1. Ga7N2P2As3 (Cm): N12 (remark: doubtful: it includes the strain energy of another functional's geometry) formation enthalpy -0.22 eV atom⁻¹
2. LiNb₃O₈ (lithium niobium oxide) (P2₁/c): r²SCAN formation enthalpy -2.87 eV atom⁻¹
3. NpRu2Si2 (I4/mmm): DFT-LDA formation enthalpy -0.45 eV atom⁻¹
4. TaPd₂Au intermetallic (R-3m): RPA@r2SCAN formation enthalpy -0.19 eV atom⁻¹